DFT results

N_O in amorphous In-Zn oxide (In:Zn = 1:3), EF = EC, relative to ½N2 and ½O2, O site bonded in the pristine host to Zn at 1.96, 1.96 and 1.99 Å and In at 2.18 Å by HSE06 (relaxed in HSE06) (remark: a learned potential made the glass; not checked against measurements, and a related check on crystals missed; one site in one model; may include the glass's own relaxation) -> energy required to form the defect in charge state +1 5.61 eV, energy required to form the defect in charge state 0 4.82 eV, energy required to form the defect in charge state -1 4.29 eV
a shorted capacitor of polar (Pca21) Hf0.5Zr0.5O2 (001) between Mo(110) electrodes, 8 cation planes thick, ordered alloy, bcc Mo strained to fit the film, abrupt single-domain model, polarization counted from cubic fluorite, with 1 O added for each outermost cation at its top interface, polarized toward the top interface by LDA on r2SCAN+rVV10 geometries (remark: not checked against measurements; includes any change in the interface's reconstruction) -> formation energy of the O-rich interface from the stoichiometric one, referenced to O2 at 0 K without correction -4.52 eV per O added
amorphous indium gallium zinc oxide with an atomic ratio of In:Ga:Zn = 2:2:1, Ga atom (bonded to 4 O; 2.35 Å from the defect) at interstitial H (charge +1; as a hydroxyl; nearest metals Ga at 2.3 Å, Ga at 2.5 Å, Zn at 2.6 Å, In at 2.7 Å and Zn at 3.2 Å) by DFT (r2SCAN) (remark: such values missed their lab check; a learned potential made the glass) -> ⁷¹Ga NMR quadrupolar coupling parameter C_Q 9.7 MHz, EFG asymmetry parameter η 0.85
In2O3 in the amorphous state, O atom (neighbours In at 2.10 Å (which has 5 O), In at 2.12 Å (5 O), In at 2.30 Å (6 O), In at 2.30 Å (6 O)), no defects, quench #4, broadening = 1 eV, energy calibrated to expt. ZnO peak by LAK with a full core hole on r2SCAN geometries (remark: not checked against measurements; a learned potential made the glass) -> O K-edge absorption cross section at the 1st of 3 peaks 1.17 Mb, O K-edge absorption cross section at the 2nd of 3 peaks 0.70 Mb, absolute height of the 3rd of 3 oxygen K-edge absorption peaks 0.38 Mb
the product complex of the gas-phase abstraction NbBr5 + SiH3 → NbBr4 + SiH3Br, doublet by ωB97X-D3(BJ) -> Nb–Br separation for the bond that undergoes scission in the reaction 2.87 Å, Mayer bond order for the niobium–bromine bond that undergoes cleavage in the reaction 0.35, d(Si–Br) for the bond formed by the reaction 2.26 Å, silicon-bromine bond order from Mayer analysis for the bond that the reaction forms 0.98
the aqueous oxidation of the Si-H bond of Si(OSiH3)3-H (a cluster model of silicon's native oxide) by H2O2 with HCl, 3 further explicit waters, etchant at 1 mol/L, its parts already together, multistep oxidation by ωB97M-V/C-PCM//B3LYP-D4 (remark: this method missed its lab check) -> Gibbs free energy barrier at 25 °C (largest rise from the reactants or any preceding minimum) 128.6 kJ/mol, log10 of the per-bond transition state theory rate in s⁻¹ at 25 °C with 1 M preformed etchant complex -9.7
vacancy-compensated 12.5 cation% Y-doped HfO2 in the polar Pca21 structure (3.12% of O sites vacant, layer-by-layer dopant filling of adjoining cation planes stacked along a), uniform P → −P switching, O through the cation planes via Pbcm, unstressed Hf28Y4O62 cell by HSE06 on r2SCAN+rVV10 geometries -> calculated bandgap energy (at the transition state) 5.05 eV
the reaction CH3OH* → CH2OH* + H* on Ir(211) by rev-vdW-DF2 (remark: this method missed its lab check) -> activation energy from the adsorbed reactant 0.46 eV, ETS relative to the gas-phase reactant -0.46 eV
bare W(110) surface, reaction Si2Cl6 → Si(SiCl3)Cl2* + Cl* at a full inhibitor layer of aniline (bound by aniline → C6H6N* + ½ H2; 2.0 per nm²), less one molecule per cell,, in-plane cell area 1.48 nm², pressure of the gas 10 Pa by transition-state theory on r2SCAN+rVV10 (remark: not checked against measurements; an upper limit; other bonds change too; with estimated vibrations) -> common logarithm of the net per-site reaction rate in s⁻¹ at 250 °C, competition from other reactions ignored 4.1, common logarithm of the net per-site reaction rate in s⁻¹ at 400 °C, competition from other reactions ignored 4.1, common logarithm of the net per-site reaction rate in s⁻¹ at 550 °C, competition from other reactions ignored 4.0
Ga-Zn-O in the amorphous phase (Ga:Zn at. ratio 1:1), O atom (neighbours Ga at 1.81 Å (which has 3 O), Zn at 1.88 Å (4 O), Zn at 1.93 Å (5 O); 2.7 Å from the defect) at an O vacancy holding one H (charge 0; as H on metal; the missing O was bonded to 2 Ga and 1 Zn; nearest metals Zn at 1.8 Å, Ga at 1.9 Å, Zn at 2.5 Å, Ga at 2.8 Å and Ga at 3.3 Å) by HSE06 on r2SCAN geometries (remark: not checked against measurements; a learned potential made the glass; this form is never the stable one in HSE06) -> ¹⁷O isotropic hyperfine coupling constant -47.3 MHz, principal ¹⁷O hyperfine coupling constant of smallest magnitude -36.3 MHz, ¹⁷O hyperfine coupling Ayy (intermediate-magnitude principal value) -36.8 MHz, principal ¹⁷O HFCC (largest in magnitude) -69.0 MHz
(30-32) twin GB in TaN (WC prototype) by LDA + Landauer transport (remark: the same calculation in r2SCAN missed its lab check on pure metals' clean boundaries; a lower structure may exist; sensitive to the cell, as the crystal has few channels; its magnetic state is unsure) -> area-specific resistance 87.7 fΩ m², mean electron reflectivity 79.4 %, Landauer conductance per unit area 0.009052 ×10¹⁵ S/m²
bare (0001) surface of α-Al2O3, Cl atom (bonded to Ti, and to Al of the surface; Cl-Ti 2.47 Å, Cl-surface Al 2.27 Å) of intact adsorbed TiCl4, adsorption density 0.73 nm⁻² by HSE06 ΔSCF on r2SCAN+rVV10 geometries (remark: not checked against measurements; partly dissociated, with a bond stretched by over 18%) -> Cl 2p3/2 core-level shift with respect to Ti-bound Cl in gaseous TiCl4 -1.17 eV
gas-phase reaction Ti(OEt)4 → Ti(OH)(OEt)3 + C2H4 by ωB97M(2)//PBE0-D3(BJ) (remark: not checked against measurements) -> molar enthalpy of reaction, Δ_rH_m, at 298 K 64.5 kJ/mol
Cu2O(100) with 5.6 bridging OH/nm² (model of native copper oxide), reaction [C6H6N]* + MoCl5 → Cl* + [C6H6N]MoCl4 at a full inhibitor layer of aniline (bound by aniline + OH* → C6H6N* + H2O; 4.2 per nm²), in-plane cell area 1.43 nm², pressure of the gas 10 Pa by transition-state theory on optB88-vdW//r2SCAN+rVV10 (remark: not checked against measurements; a surface atom is drawn up, over an unknown barrier; from a constrained structure, not a true saddle; its electronic state is in doubt; the adsorbed precursor is ionized, so this holds only at about one per cell; with estimated vibrations) -> Arrhenius parameter Ea for the rate constant from the adsorbed state at 400 °C 2.29 eV, log10 k_fwd (k_fwd in s⁻¹, adsorbed reactant) at 400 °C -4.3
the gas-phase dissociative ionization e⁻ + Ta(vinyl)F4 → Ta(vinyl)F3 + F⁺ + 2 e⁻ by B2GP-PLYP-D3(BJ)//ωB97X-D3(BJ) (remark: not checked against measurements) -> thermochemical threshold at 0 K 23.50 eV
gas-phase dissociative ionization e⁻ + SiMeI3 → SiMeI2 + I⁺ + 2 e⁻ by r2SCAN-D4//ωB97X-D3(BJ) (remark: not checked against measurements) -> thermochemical threshold at 0 K 13.30 eV
isolated neutral Co–In diatomic system, head-on approach along the lowest potential curve found, at the stated c.m. energy by scalar-relativistic MP2 (remark: not checked against measurements) -> apsis of the collision at 100 eV 1.094 Å, apsis of the collision at 300 eV 0.847 Å
a 5-atom Co cluster on bare ZrN(100), unreacted with the surface by r2SCAN+rVV10 (remark: this method missed its lab check; the flat form isn't level) -> energy of the heaped or upright form less the flat-lying form -0.91 eV
monoclinic zirconium dioxide, La dopant on a Zr site, charge 0, spin 1/2, about C1 symmetry, nucleus: Zr with 7 O at 2.03 to 2.33 Å, 3.93 Å from the atom with the most spin by hybrid DFT (HSE06) (remark: a lower, rearranged state exists; the isotropic part lacks core polarization) -> axial hyperfine parameter b of ⁹¹Zr (defined by A∥ = a + 2b) -3.74 MHz
wurtzite gallium nitride, O dopant on a N site, +1 charge state, 1 × 10²⁰ defects per cm³, at 300 K within the relaxation time approximation, excluding scattering by free carriers by PBEsol (partly with r2SCAN force constants) + T-matrix and Boltzmann transport (remark: the same calculation in r2SCAN missed its lab check on dopants that give free carriers; the defect's scattering is probably a little low) -> 50% accumulation frequency of the lattice thermal conductivity 2.7 THz, phonon MFP at 50% thermal conductivity accumulation 550 nm
bare Ru(0001) vs. a-SiO2 (4.1 OH/nm²), initial uptake of bis(cyclopentadienyl)ruthenium after the inhibitor acetic acid (100 Pa; a layer with a one-molecule gap in each cell wherever it stays), P_prec = 10 Pa by transition-state theory on rev-vdW-DF2//r2SCAN+rVV10 (no better than guessing on published processes) (remark: this method missed its lab check on sticking probabilities; first steps on ideal surfaces, not a film's selectivity; one patch of a glass that a learned potential made; the slab has a lower form; this approach missed its lab check on selectivity; uptake on Ru(0001) is rough) -> log10 of the uptake rate ratio of Ru(0001) to SiO2 at 150 °C -8.4
Al/Ni-terminated NiAl(110) surface with adsorbed Ni(CH3N(CH3)CH2CHN(CH3)CH3) by rev-vdW-DF2 (remark: this method missed its lab check) -> formation energy relative to Ni(s), CH4(g), NH3(g) and H2(g) 5.37 eV
a-InGaZnO4 cooled at a rate of 270 × 10¹² K/s, O atom (bonded to 1 In and 2 Ga; 3.75 Å from the defect) at interstitial H (charge -1; as a hydroxyl; nearest metals Zn at 2.5 Å, In at 2.7 Å, Ga at 2.9 Å, In at 3.0 Å and In at 3.0 Å) by DFT (r2SCAN) (remark: such values missed their lab check; a learned potential made the glass; it may ionize in a larger cell; metals trap two of the electrons, and in HSE06 such forms are almost never as stable as charge +1) -> ¹⁷O quadrupole coupling C_Q (eQV_zz/h) 4.69 MHz, EFG asymmetry parameter η 0.74
aqueous [Co(NO3)(OH)(H2O)4], octahedral, quartet, ligand bound by 1 O; ligand, in any protonation state: nitrate by B3LYP-D4/C-PCM with no outer waters -> highest normal-mode frequency (harmonic) 3833 cm⁻¹
amorphous indium gallium zinc oxide with an atomic ratio of In:Ga:Zn = 1:3:2, Ga atom (bonded to 5 O; 3.64 Å from the defect) at an O vacancy (charge 0; the missing O was bonded to 3 Ga; nearest metals Ga at 1.4 Å, Ga at 1.6 Å, Ga at 3.3 Å, Zn at 3.3 Å and Zn at 3.3 Å) by DFT (r2SCAN) (remark: not checked against measurements; a learned potential made the glass; with the core hole its sign may differ) -> Ga 1s BE shift (initial state only) vs. mean Ga BE of the defect-free film -0.08 eV, initial-state Ga 1s core-level shift (CLS) from the same atom's binding energy in the pristine structure -0.04 eV
amorphous SiO2 surface with a coverage of 4.1 OH/nm², etch step (*O)2Si(OH)2 + H2O(g) + NH3(g) → (*O)Si(OH)3 + *OH + NH3(g) (H2O breaking the Si-O back bond, with NH3 as the proton's relay; once the site has reacted with 1 H2O), at the silicon atom originally bound to oxygen at 1.61, 1.63, 1.63 and 1.63 Å, with the 1.63 Å bond being cleaved, 1.45 nm² slab model by rev-vdW-DF2//r2SCAN+rVV10 (remark: not checked against measurements; one patch of a glass that a learned potential made; one site of one small amorphous model; the surface is metastable, as it has a lower form) -> co-adsorption energy of the two reactant molecules (negative if bound) -1.57 eV, reaction energy from separated reactants to separated products -0.21 eV, ΔE_rxn (separated reactants → separated products, best site found) -0.39 eV, ΔE_rxn from isolated reactants to adsorbed products (before desorption) -0.77 eV, desorption energy E_des of the volatile product 0.56 eV
near-interfacial V_O defect containing 2 added H atoms, a-SiO2 on a-InGaZnO4, in the amorphous InGaZnO4, 1.3 Å away from interface 1 by DFT (r2SCAN) (remark: one site in one model; a lower structure may be missing; the passivant doesn't stay bonded at the defect; includes a wider rearrangement of the stack; an unsure charge correction; not checked against measurements) -> energy required to remove 2 H as free atoms, with EF at the VBM of amorphous InGaZnO4 8.84 eV, total energy gain from adding 2 free H atoms, with the Fermi level in the middle of the gap of amorphous InGaZnO4 7.33 eV, energy released on binding 2 free H atoms, for EF = E_CBM of amorphous InGaZnO4 5.82 eV
perovskite SrTiO3 with 1 Hf for Ti in 4 formula units, (001) film at -3% biaxial strain, space group P4, pseudocubic axes a ≤ b by DFT (PBEsol) (remark: not checked against measurements; for one orientation of the dopants; omits the quantum motion that keeps real SrTiO3 non-polar; includes local shifts around the defects) -> average Ti polar off-centering along a 0.000 Å, mean polar off-centring of titanium along the b axis 0.000 Å, polar displacement parallel to c averaged over titanium sites 0.119 Å
β-Si3N4(0001) with 6.0 NH2 and 6.0 NH per nm², surface N atom (bonded to H and Si, and to Si of the adsorbate; donating an H bond to N; level with the adsorbate-free surface's top heavy atom) beside the adsorbed product of the step N-H* + Si(OEt)4 → N-Si(OEt)3* + EtOH, coverage 0.67 per nm² by PBEsol ΔSCF on r2SCAN+rVV10 geometries (remark: its lab check passed, but had no case like this; the product may have lower forms) -> EB(N 1s) (adsorbate-free surface E_vac = 0, calibrated to one experimental line) 401.52 eV, XPS chemical shift of N 1s from the substrate component 0.97 eV
gas-phase elimination of an atomic iodine anion from CBrI⁻ to leave CBr by ωB97M-V//ωB97X-D3(BJ) (remark: not checked against measurements) -> fragmentation energy at 0 K 1.06 eV
gas-phase reaction RuCl → Ru + Cl by a collision-limit estimate on r2SCAN-D4//PBE0-D3(BJ) (remark: not checked against measurements; spin-orbit coupling is treated only roughly) -> log₁₀ of the upper-bound high-pressure-limit rate coefficient in s⁻¹ at 200 °C -23.8, log₁₀ of the upper-bound high-pressure-limit rate coefficient in s⁻¹ at 300 °C -17.0, log₁₀ of the upper-bound high-pressure-limit rate coefficient in s⁻¹ at 400 °C -12.3
CH3C(O)CHC(CH2)O* decomposition to CH3C(CH)O* + CH2CO* on an Si-terminated MnP-type RhSi(011) slab with axes labelled so that b < a < c by rev-vdW-DF2 (remark: not checked against measurements) -> reaction energy with each species adsorbed separately 0.45 eV